Calculated properties

With r²SCAN+U+rVV10, we obtain for Ni3SrBa2O9 (R-3c, #167) a ΔHf of -1.81 eV atom⁻¹.

Calculations on Nb2Ti3C3N2 (P63mc, #186) with r²SCAN with the coupling to phonons yield an electronic heat capacity coefficient calculated with r2SCAN, after any correction for spin-orbit interaction of 11.22 mJ/(mol K²).

With a fit to the RPA's screening (on r²SCAN's bands), we obtain for As2Te2S (R-3m, #166) a range-separation parameter of 1.22 Å⁻¹.

With HSE06, we obtain for SnAl2ZnN4 (Pc, #7) a hole Fermi surface complexity factor (HSE06) of 1.8, a mh* in the lightest direction (HSE06) of 1.94 m0, a mh* in the heaviest direction (HSE06) of 2.50 m0, a minimum same-k energy spacing between the topmost valence band and the next near the valence band maximum in HSE06 of 0.01 eV, an assured valence-band Fermi surface complexity factor Nv*K* from HSE06 of 1.8 and an assured hole DOS mass mdh calculated with the HSE06 hybrid functional of 3.20 m0.

Calculations on In2Zn4As3I5 (Pmm2, #25) with r²SCAN yield a bulk modulus B0 of 29 GPa.

With r²SCAN, we obtain for CrInS3 (R-3, #148) (remark: the magnetic order is undecided) a net magnetic moment μ of 0.60 μB/atom.

With r²SCAN, harmonic, we obtain for elpasolite BiNaCs2F6 (Fm-3m, #225) (element: F) a min. optical phonon freq. at Γ (DFT-r2SCAN, neg. if imag.) of 64 cm⁻¹, a r2SCAN frequency of the highest-lying Γ phonon before the LO-TO correction of 452 cm⁻¹, a DFT (r2SCAN) frequency of the lowest-lying period-doubling lattice mode (imaginary taken as negative) of 42 cm⁻¹, a softest unstable phonon frequency calculated with the r2SCAN functional (negative, or 0 if there is none) of 0 cm⁻¹, a maximum phonon frequency (r2SCAN) of 452 cm⁻¹ and a centre of gravity of the r²SCAN vibrational density of states of 157 cm⁻¹.

With at 0 K, r²SCAN, we obtain for TaBe2N3 (Cc, #9) a maximum clamped Pockels coefficient r^S of 1.53 pm/V, a highest ratio of constant-strain n³r to relative permittivity along the field of 0.74 pm/V and a clamped n³r along the optimal direction of 20.8 pm/V.

Calculations on MgPbCs2Te4 (013) (Fddd, #70) with r²SCAN+rVV10 yield an E_surf of 0.18 J/m².

Calculations on Al9Sb5Te6 (011) (Pmm2, #25) with r²SCAN+rVV10 (remark: perhaps lowered by a distortion) yield an E_surf of 0.55 J/m².

With r²SCAN, we obtain for MnY2O5 (112) (C2/m, #12) an E_surf of 1.34 J/m².

With r²SCAN+rVV10, we obtain for Ga3N2O2F11 (C2/c, #15) a bulk modulus B0 of 37 GPa.

Calculations on Cu2PdTe3 (P63/mmc) with r²SCAN yield a ΔHf of -0.13 eV atom⁻¹.

Calculations on Na2CaMg3Al2S8 (P1) with r²SCAN yield a computed VBM–CBM gap of 4.04 eV.

With DD-RSH-CAM with spin-orbit coupling, we obtain for CsLaIn4I8 (P1) a computed VBM–CBM gap of 2.87 eV.

Calculations on Ga3Cu2Dy (P6/mmm, #191) with r²SCAN yield a r2SCAN square-wire resistivity ρ (w = 8 nm, T = 300 K) of 32.6 μΩ·cm.

Calculations on In2BaSe4 (Fddd, #70) with HSEsol yield a ΔHf of -1.21 eV atom⁻¹.

Calculations on Ba3Ru2O10 (P-1) with r²SCAN (remark: without scattering by spins) yield a lattice thermal conductivity along the a axis at room temperature from the Boltzmann transport equation with r2SCAN of 1.27 W m⁻¹ K⁻¹, a lattice thermal conductivity along the b axis at room temperature (BTE, r2SCAN) of 1.46 W m⁻¹ K⁻¹, a c-axis κ_lat at room temperature from first-principles Boltzmann transport (r²SCAN) of 1.43 W m⁻¹ K⁻¹, an isotropic average of the lattice thermal conductivity tensor at room temperature without isotopic disorder (phonon Boltzmann equation, r2SCAN meta-GGA) of 1.37 W m⁻¹ K⁻¹ and a lattice thermal conductivity along the most conductive direction at room temperature (BTE, r2SCAN) of 1.51 W m⁻¹ K⁻¹.

Calculations on ScAgTe2 (P3m1, #156) with r²SCAN+rVV10 with the gap of HSE06, with independent particles yield an imaginary refractive index k of the film at 365 nm of 1.34 and a n (film, λ = 365 nm) of 3.37.

Calculations on MgNiO2 (I41/amd) with Boltzmann equation in r²SCAN+U (remark: without scattering by spins) yield a κ_lat anisotropy ratio (max/min) at room temperature from BTE calculations using r2SCAN with a Hubbard U correction of 1.06, a smallest principal value of the lattice thermal conductivity tensor at room temperature from the Boltzmann transport equation with r²SCAN+U of 35.87 W m⁻¹ K⁻¹, a directionally averaged κL at room temperature (BTE, r2SCAN+U) of 37.19 W m⁻¹ K⁻¹ and a κl,avg at room temperature and grain size d = 20 nm from r²SCAN+U of 7.4 W m⁻¹ K⁻¹.

With phonons alone in r²SCAN, at 300 K, we obtain for GaNbSi (Fdd2, #43) (spin-orbit: if heavy) a resistivity due to electron-phonon scattering at room temperature of 20.69 μΩ·cm and an electron λ_mfp (300 K, r2SCAN, any SOC correction applied) of 8.7 nm.

Calculations on CoFe4VSi2 (R3m, #160) with r²SCAN yield a net magnetic moment μ of 0.00 μB/atom.

Calculations on Y2Ca2NaAsS4 (201) (C2/m, #12) with r²SCAN+rVV10 yield an E_surf of 0.85 J/m².

With r²SCAN+rVV10, we obtain for IrScSb (F-43m, #216) a modulus of rigidity (G) of 57 GPa and an elastic modulus of 150 GPa.